| Compound | Symmetry | Case | Functional | Electron work function [eV] |
|---|---|---|---|---|
| (110) tetragonal AlW4Ta5 surface | No. 123 | 4.6 Å film | HSE12s | 4.8 |
| (10-10) hexagonal AlNiYb surface | No. 189 | 11.4 Å film | BEEF-vdW | 3.0 |
| (101) tetragonal Ca4Sr3 surface | No. 139 | 9.0 Å film | HSE06 | 2.7 |
| (110) tetragonal AlSc4Mg3 surface | No. 123 | 4.9 Å film | r²SCAN | 3.7 |
| (110) cubic InAu2Th surface | No. 225 | 12.5 Å film | r²SCAN+SOC | 4.0 |
| (110) tetragonal Rh5ZrSc4 surface | No. 123 | 6.8 Å film | PBEsol | 4.1 |
| (10-10) hexagonal Fe2Ge surface | No. 189 | 5.7 Å film | PBEsol | 4.7 |
| (11-20) rhombohedral NiPt3 surface | No. 166 | 4.1 Å film | HSE06 | 4.7 |
| (110) tetragonal CuPd3Pt2 surface | No. 123 | 7.8 Å film | HSEsol | 5.4 |
| (110) tetragonal Y2MgCa surface | No. 123 | 7.9 Å film | WC | 2.2 |
| (100) tetragonal Au4Pd3Y surface | No. 139 | 8.1 Å film | PBEsol | 4.6 |
| (100) orthorhombic ordered Hf0.5Zr0.5AsS surface | No. 44 | 5.3 Å film | HISS | 3.5 |
| (100) tetragonal Co2DyGe2 surface | No. 139 | 3.9 Å film | PBEsol | 4.2 |
| (101) tetragonal Rh2BaB2 surface | No. 139 | 3.7 Å film | r²SCAN+SOC | 4.1 |
| Zr3MnAl3Si2 | P-62m | (10-10) surface, 22.7 Å film | N12 | 3.4 |
| (11-20) hexagonal Sr3NBi surface | No. 194 | 10.9 Å film | PBEsol | 2.5 |